Calculated properties

compound, symmetry, system, functional, result
tetragonal ordered AlAs0.8Sb0.2, "I-4m2, No. 119", +0.5% uniaxial strain along [001], r2SCAN meta-GGA, "lowest zone-center optical phonon frequency (negative if imaginary) 64.86 cm⁻¹; lattice thermal conductivity at 300 K, averaged over x, y and z 47.89 W m-1 K-1; κL (⊥ c, 300 K) 56.94 W m-1 K-1; direction-averaged lattice contribution to the thermal conductivity at 300 K with every element isotopically pure 48.42 W m-1 K-1"
BaZr2As2, I4/mmm, -, HSE06 hybrid DFT, lowest zone-center optical phonon frequency (negative if imaginary) 64.36 cm⁻¹
orthorhombic TaV2Mn, "Immm, No. 71", -, HISS, lowest zone-center optical phonon frequency (negative if imaginary) 179.3 cm⁻¹
Nb2GaC MAX phase, -, +0.8% biaxial strain in the (10-10) plane, DFT (PBEsol), lowest zone-center optical phonon frequency (negative if imaginary) 80.71 cm⁻¹
cubic RbTcF6, "Fm-3m, No. 225", +1% biaxial strain in the (110) plane, WC, lowest zone-center optical phonon frequency (negative if imaginary) -33.66 cm⁻¹
SrCaZnAs2, Cmc21, +1.6% biaxial strain in the (100) plane, DFT (PBEsol), lowest zone-center optical phonon frequency (negative if imaginary) 76.40 cm⁻¹
trigonal Li3LaSb2, "P-3m1, No. 164", -, LC-ωPBE, lowest zone-center optical phonon frequency (negative if imaginary) 93.12 cm⁻¹
rhombohedral ordered CdSe0.2Te0.8, "R3m, No. 160", -, DFT (PBEsol), lowest zone-center optical phonon frequency (negative if imaginary) 20.92 cm⁻¹
CrB-type VB, "Cmcm, No. 63", -, AM05, lowest zone-center optical phonon frequency (negative if imaginary) 297.5 cm⁻¹
monoclinic ordered Sr2AsCl0.5Br0.5, "P2/m, No. 10", -, r2SCAN meta-GGA, lowest zone-center optical phonon frequency (negative if imaginary) 53.14 cm⁻¹
WC-type MoN, -, +1.5% shear strain between [1-100] and [11-20], PET-MAD-S 1.6 (machine-learned potential), lowest zone-center optical phonon frequency (negative if imaginary) 305.6 cm⁻¹
rhombohedral Li2PbGeCl6, "R3, No. 146", -, r2SCAN meta-GGA, lowest zone-center optical phonon frequency (negative if imaginary) 53.42 cm⁻¹
Al3ZnIn2, P4/mmm, -, DFT (PBEsol), lowest zone-center optical phonon frequency (negative if imaginary) 28.22 cm⁻¹
CrB-type NbB, "Cmcm, No. 63", +3% shear strain between [001] and [010], HSE06 hybrid DFT, lowest zone-center optical phonon frequency (negative if imaginary) 219.7 cm⁻¹
cubic Ca3AlO, "Pm-3m, No. 221", +1% uniaxial strain along [110], DFT (PBEsol), lowest zone-center optical phonon frequency (negative if imaginary) 146.2 cm⁻¹
rhombohedral LaFClI, "R3m, No. 160", +0.75% biaxial strain in the (0001) plane, HSE06+D3, lowest zone-center optical phonon frequency (negative if imaginary) 77.51 cm⁻¹
B3AlN3As, Amm2, at 1.5 GPa, DFT (PBEsol), lowest zone-center optical phonon frequency (negative if imaginary) -53.49 cm⁻¹
NbCoNiAl, F-43m, at 1.5 GPa, r2SCAN meta-GGA, lowest zone-center optical phonon frequency (negative if imaginary) 180.7 cm⁻¹
monoclinic CdGeAsSb, "Cc, No. 9", -1% biaxial strain in the (100) plane, r2SCAN meta-GGA, lowest zone-center optical phonon frequency (negative if imaginary) 39.27 cm⁻¹
monoclinic ordered CuInS0.5Te1.5, "C2, No. 5", -, MACE-MPA-0 (machine-learned potential), lowest zone-center optical phonon frequency (negative if imaginary) 54.22 cm⁻¹
MgY3C, Pm-3m, -, DFT-LDA, lowest zone-center optical phonon frequency (negative if imaginary) 102.2 cm⁻¹
Sc2Au2CuAg, I4/mmm, -, PET-MAD-S 1.6 (machine-learned potential), lowest zone-center optical phonon frequency (negative if imaginary) 40.79 cm⁻¹
HfNb2O7, Pa-3, at 4 GPa, DFT (PBEsol), lowest zone-center optical phonon frequency (negative if imaginary) -26.47 cm⁻¹; mean high-frequency relative permittivity 3.732; n∞ (orientational average) 1.932; refractive index difference ne − no 0.000
trigonal Sr3SeTe2, "P-3m1, No. 164", -, DFT (PBEsol), lowest zone-center optical phonon frequency (negative if imaginary) 66.72 cm⁻¹; mean high-frequency relative permittivity 6.032; mean linear thermal expansivity at 300 K 15.01 ppm/°C; α⊥c(300 K) 15.39 ppm/°C; c-axis coefficient of thermal expansion (CTE) at 300 K 14.27 ppm/°C; Grüneisen γ(300 K) 1.450
trigonal InPbS3, "P-31m, No. 162", -, HSE06+D3(BJ), lowest zone-center optical phonon frequency (negative if imaginary) 25.43 cm⁻¹
hexagonal SrPd2In, "P63/mmc, No. 194", -0.5% uniaxial strain along [11-20], PET-OMat-S (machine-learned potential), lowest zone-center optical phonon frequency (negative if imaginary) 37.87 cm⁻¹
monoclinic HgNO2, "P21/c, No. 14", at 3 GPa, rVV10, lowest zone-center optical phonon frequency (negative if imaginary) 26.56 cm⁻¹
rhombohedral WCl6, "R-3, No. 148", -, r²SCAN+D3(BJ), lowest zone-center optical phonon frequency (negative if imaginary) 73.32 cm⁻¹
LiBC, P-6m2, -, DFT-LDA, lowest zone-center optical phonon frequency (negative if imaginary) 351.7 cm⁻¹
TiIrGa5, P4/mmm, -, PET-OMat-S (machine-learned potential), lowest zone-center optical phonon frequency (negative if imaginary) 89.47 cm⁻¹
monoclinic Cu2HgGeTe2SSe, "Cm, No. 8", -1.2% uniaxial strain along [001], r2SCAN meta-GGA, lowest zone-center optical phonon frequency (negative if imaginary) 25.22 cm⁻¹
hexagonal SrAg2Al3, "P6/mmm, No. 191", -, PET-MAD-S 1.6 (machine-learned potential), lowest zone-center optical phonon frequency (negative if imaginary) 91.88 cm⁻¹